Simulation summary

r²SCAN-D4/SMD//B3LYP-D4 predicts that the aqueous-phase Si–O bond-breaking reaction between H3PO4 and Si(OH)3-OH (2 extra explicit H2O, [etchant] = 1 M, associative alternative to the lowest pathway found) (remark: this method missed its lab check) has a largest free energy barrier at 25 °C measured from the reactants or any preceding minimum of 44.7 kJ/mol.
B3LYP-D4/C-PCM with no outer waters predicts that [Ge(C2O4)2(OH)2]2− in water (octahedral, singlet, ligand bound by 4 carboxyl O; ligand, in any protonation state: oxalate) has a harmonic frequency of the highest-energy normal mode of 3802 1/cm.
r²SCAN+rVV10//rev-vdW-DF2 gives the reaction CH3CH(CH3)OH* → CH3CH(CH2)OH* + H* on Ir(111) precovered with 1.9 (Cp) per nm² (1.61 nm² cell) (remark: the same calculation in rev-vdW-DF2 missed its lab check on clean surfaces' barriers; the layer has a lower arrangement that the search missed; it binds differently on the clean surface; the clean surface's cell may differ in width) a transition-state energy relative to that on the clean surface, both referenced to the gas phase of 0.36 eV.
RPBE on rescaled r²SCAN geometries gives an additional Ar atom in a-TiSi (one cell, deepest site, nearby atoms: Ti (2.63, 3.04, 3.14, 3.18, 3.26 Å), ZPE omitted) (remark: not checked against measurements; a most stable site has a host atom moved to another place, and a lower one may have been missed; a learned potential made the glass) an insertion energy at the most favourable site per atom, with respect to Ar gas of 4.69 eV.
r²SCAN+rVV10 predicts that Br on Se's site in Ge4Se3S (P-1) (an ordered alloy, on the 2i site with 3 Ge neighbours at a mean 2.56 Å) has a nearest-neighbor Br-Ge distance (charge state +1) of 2.65 Å, a bromine displacement from the lattice site in the +1 charge state of 0.09 Å, a nearest-neighbor Br-Ge distance (charge state -1) of 2.63 Å and a bromine displacement from the lattice site in the -1 charge state of 0.07 Å.
rev-vdW-DF2 gives the reaction Si3H8* → SiH3SiH2SiH2* + H* on Si-terminated NbSi2(10-12) precovered with 6.5 Br per nm² (1.53 nm² cell) (remark: this method missed its lab check on clean surfaces' barriers; the surface itself rearranges; the layer rearranges into a higher form than its reference, and a lower one may exist; the barrier may be far too high, as the top wasn't joined to the reactant; getting through the layer probably has a higher barrier; no saddle, as the path falls straight to the products) an apparent activation energy along the proposed path, relative to the reactant in the gas phase of -0.01 eV.
RPBE gives an ordered alloy with beryllium at a site fraction x = 1/16 on the ruthenium sublattice of Ru (#194) (neutral Ru15Be supercell, space group P-6m2) an average lattice constant a (per host unit cell) of 2.725 Å and a mean cell parameter c, normalised to the host cell of 4.284 Å.
binary-encounter-Bethe (BEB) theory on G0W0 levels//ωB97X-D3(BJ) predicts that gaseous SnCl (name: tin monochloride) (remark: not checked against measurements) has an energy of the electron-impact ionisation cross-section maximum of 53 eV.